DFT results

1. rutile GeO2 [P4_2/mnm]: LDA formation enthalpy -1.90 eV per atom [measured: formation enthalpy = -580.2 kJ/mol (crII, 298.15 K)]
2. vacancy-ordered double perovskite SnCs2Cl6, (110) surface, 7.3 Å thick film: r2SCAN electron affinity 4.01 eV
3. Pb2SnS3 [Immm], (010) surface, 8.8 Å thick film: LDA electron affinity 3.82 eV
4. SrCaVTaO6 [Pmmm]: PBEsol net spin moment 0.19 Bohr magnetons per atom
5. Co2NiSi6 [I4/mmm], (100) surface, 3.8 Å film: PBEsol density of states within about 0.2 eV of the Fermi energy 0.496 states/eV per atom
6. ThCr2Si2-type Fe2BaAs2, (101) surface, 3.8 Å thick film: PBE (remark: doubtful) density of states within about 0.2 eV of the Fermi energy 0.972 states/eV per atom
7. CdO [Fm-3m], (110) surface, 8.3 Å thick film: r2SCAN surface formation energy 1.50 J m-2 [measured: CdO (Fm-3m): mean surface energy = 0.5 J/m² (rough surface enthalpy from heat of dissolution of powder, heat of solution calorimetry)]
8. Zn3SSeTe [P3m1], Bi replacing S (Bi(S)) (site 2 of 2), 1-in-6 replacement: r2SCAN unit-cell edge length a 4.099 Å, cell parameter along the c axis 19.91 Å, average distance from the impurity site to the 4 nearest atoms 2.685 Å, relative change in volume per atom 2.626 %
9. NiPtSi2 [Pmn2_1], Co replacing Ni (Co(Ni)), 1-in-8 replacement: LDA unit-cell edge length a 3.473 Å, b 5.286 Å, cell parameter along the c axis 5.724 Å, average distance from the impurity site to the 10 nearest atoms 2.528 Å, relative change in volume per atom -0.283 %
10. ZrTiGe2Si2 [C2]: MS2 density of states within about 0.4 eV of the Fermi energy 0.352 states/eV per atom
11. PbSn2Ge8Si3 [Cm]: PBE (remark: doubtful) density of states within about 0.4 eV of the Fermi energy 0.108 states/eV per atom
12. Au3Li, (111) film, around 9 angstroms thick, outermost gold swapped out for mercury: PW91 calculated band gap 0.00 eV
13. In5GaP3As3 [Cm]: revPBE (remark: doubtful: the gap is so narrow that the bands may be inverted) direction-averaged hole mass m_h (harmonic mean) 0.076 m_0
14. chalcostibite CuSbS2 [Pnma], (100) surface, 9.0 Å thick film: PBEsol ionisation energy 5.13 eV [measured: CuSbS2 (Pnma): ionisation energy = 4.98 eV (XPS)]
15. Mg2Pt3O8 [R-3m], (0001) surface, 9.7 Å film: PBEsol ionisation energy 7.06 eV
16. ordered W0.5Mo0.5Te2 [P-6m2], Ta replacing W (Ta(W)), 1-in-4 replacement: rev-vdW-DF2 unit-cell edge length a 3.559 Å, cell parameter along the c axis 13.93 Å, average distance from the impurity site to the 6 nearest atoms 2.774 Å, relative change in volume per atom 0.209 %
17. Sn3S2Se4 [Cm], sheet, 2 monolayers: PBE+D3(BJ) calculated direct gap E_g,dir 0.700 eV
18. ordered In0.2Ga0.8As0.8P0.2 [I-4]: r2SCAN (remark: doubtful: it includes the strain energy of another functional's geometry) ΔE_mix vs. I-4 InGa4As5 and I-4 InGa4P5 3.772 meV atom⁻¹
19. CoNiSi2 [Pmn21], (100) surface, 7.8 Å film: LDA electron work function 4.69 eV
20. ordered CdS0.8Te0.2 [R3m], (11-20) surface, 8.4 Å thick film: LDA electron affinity 4.43 eV
21. PAsO4 [Pnma]: r²SCAN+D3(BJ) direction-averaged hole mass m_h (harmonic mean) 3.458 m_0
22. BeGePAs [R3m], (11-20) surface, 3.8 Å thick film: PBEsol average nearest-neighbor distance ⟨d_NN⟩ 2.189 Å, film thickness (nucleus to nucleus) 2.518 Å, minimum nearest-neighbour distance 2.156 Å
23. Sc3InN4 [P4/mmm], neutral N vacancy (next to 6 Sc), 32-atom cell, from the pure elements: PBE (remark: doubtful: it includes the strain energy of another functional's geometry) defect formation energy 3.63 eV
24. Sc3Al2N5 [C2/m], neutral N vacancy (next to 3 Al and 3 Sc), 30-atom cell: PBEsol mean outward NN displacement Δr around the defect 0.074 Å, largest host-atom relaxation distance 0.094 Å